First-principles data

Formula	Case	Functional	Remark	Total barrier to moving the same area of domain wall with no defect present [eV]
a vacancy of O at the 180° domain wall on (010) in polar orthorhombic (Pca21) HfO2	with the tetragonal pattern kept and the polar layers in register, charge +1, defect at (0.25, 0.25, 0.25) of the non-polar parent's cell, 4-fold O site, one defect per 53 Å² of wall, wall moving with oxygen staying in its cation tetrahedron	PBEsol on r²SCAN+rVV10 geometries	not checked against measurements	0.234
W substituting for Hf at the 180° domain wall on (100) in ferroelectric orthorhombic (Pca2_1) HfO<sub>2</sub>	reversed tetragonal distortion with in-register polar layers, q = +2, site (0, 0, 0) of the nonpolar parent cell, 51 Å² of wall per defect, wall motion via oxygen crossing the cation plane	HSE06 on r²SCAN+rVV10 geometries	not checked against measurements	0.097
Li replacing Al at the 180° (10-10) DW in wurtzite-phase AlN	zigzag IDB* wall, defect charge q = -2, A<sub>wall</sub> = 185 Å² per defect, flat-wall switching path	HSE06 on r²SCAN+rVV10 geometries	not checked against measurements	5.947
nitrogen vacancy located in the (11-20) 180° domain wall of wurtzite-structure GaN	armchair IDB with a defect of charge +1 per 114 Å² of wall, coherent flat-wall migration	LDA on r²SCAN+rVV10 geometries	not checked against measurements	2.277
Ta substituting for Hf at the 180° domain wall on (100) in ferroelectric orthorhombic (Pca2_1) HfO<sub>2</sub>	reversed tetragonal distortion with in-register polar layers, q = +1, site (0, 0, 0) of the nonpolar parent cell, 51 Å² of wall per defect, wall motion via oxygen crossing the cation plane	PBEsol on r²SCAN+rVV10 geometries	not checked against measurements	0.103